Calculated properties

1. TaW2C3 in #6: PET-OMat-S (machine-learned potential) average volume per atom 10.9 Å³ per atom